Compound; System; Functional; Remark; Segregation energy at the preferred site with respect to the substitutional position in bulk Cu (negative = exothermic) [eV]
Cr segregated at the Σ5 (210)[001] symmetric tilt grain boundary in fcc Cu; one solute per 0.86 nm² of boundary area; RPBE; the same calculation in r2SCAN missed its lab check; -0.22